## C in Fd-3m, pulled along [100] under a steady isostatic pressure of 8 GPa, otherwise free to deform, stress and strain zeroed after pressurization
r²SCAN results
transverse strain (perpendicular to the load and to [010], at 45% tensile strain): 3.1 %

## TiN (100), bare, reaction [C5HF6O2]* + MoO2Cl2 → Cl* + [C5HF6O2]MoO2Cl* at a full inhibitor layer of hexafluoroacetylacetone (enol) (bound by Hhfac → C5HO2F6* + ½ H2; 2.8 per nm²), surface cell area 1.78 nm², p = 10 Pa
transition-state theory on r2SCAN+rVV10 results
remark: not checked against measurements; its electronic state is in doubt; other bonds change too; the product can fall back, so it assumes a further step that takes 1 s; with estimated vibrations
log10 of the net rate per site in s⁻¹, ignoring competing reactions (250 °C): -18.4
log10 of the net rate per site in s⁻¹, ignoring competing reactions (400 °C): -17.4
log10 of the net rate per site in s⁻¹, ignoring competing reactions (550 °C): -16.8

## adsorbed CH2C(O)CHCC(C)CC on Ru(10-11)
r2SCAN+rVV10//rev-vdW-DF2 results
remark: the same calculation in rev-vdW-DF2 missed its lab check
formation energy (against CH4(g), H2O(g) and H2(g)): 9.44 eV

## the reaction cyclo[C(CH3)CH2CH2CH2CH]* → cyclo[C(CH3)CH2CH2CHCH]* + H* on Ir(211)
harmonic transition-state theory on RPBE//rev-vdW-DF2 results
log10 of the forward rate constant in s⁻¹ (200 °C): 10.6
log10 of the forward rate constant in s⁻¹ (300 °C): 11.0
log10 of the forward rate constant in s⁻¹ (400 °C): 11.4
log10 of the backward rate constant in s⁻¹ (300 °C, per site at unit coverages): 4.5
log10 of the reaction probability per collision from the gas (300 °C): -0.1

## Sc-doped layered hexagonal AlN (27.1% of cation sites, layers held flat), zero stress, one Al35Sc13N48 special quasirandom structure (SQS)
r2SCAN+rVV10 results
effective coordination number of Al: 4.6
mean bond length of Al: 1.970 Å
effective coordination number of Sc: 4.9
mean bond length of Sc: 2.103 Å
effective coordination number of N: 4.6
mean bond length of N: 2.000 Å

## orthorhombic Pca2₁ HfO2, (101) film at -3% in-plane biaxial strain, single-domain switching, cross-plane oxygen motion through Pbcm
LDA results
remark: not checked against measurements
switching barrier: 128.5 meV per formula unit
spontaneous polarization (half the charge switched along c): 65.5 μC/cm²

## ZnO in the P63mc structure containing 8.8×10²⁰ tantalum impurities per cubic centimeter on 2.08% of the zinc lattice positions, neutral dopant in a 3m configuration, repeated periodically, cell clamped at the dopant-free r2SCAN lattice, SO coupling ignored
r²SCAN results
remark: not checked against measurements; its carriers are neither clearly free nor bound
band velocity relative to the undoped band's (corrected for the array's band folding, conduction band, at the level that one electron per dopant would reach): 0.85
spectral weight kept by the unfolded band (conduction band, at the level that one electron per dopant would reach): 70 %
share of the band on Ta (conduction band, at the level that one electron per dopant would reach): 1.8 %
share of the band on the replaced atom before doping (conduction band, at the level that one electron per dopant would reach): 0.9 %

## SiO2(101) surface (α-cristobalite) bearing 4.9 OH/nm² as single silanols, reaction O-SiMe2(NMe2)* + OH → O-SiMe2(OH)* + NMe2 (ligand's substitution by a radical; following O-H* + SiMe2(NMe2)2 → O-SiMe2(NMe2)* + HNMe2; the grafted Si is bonded to one O of the surface), periodic surface cell, 1.63 nm²
rev-vdW-DF2//r2SCAN+rVV10 results
remark: not checked against measurements
reaction energy (from the separated reactants to the separated products): -1.58 eV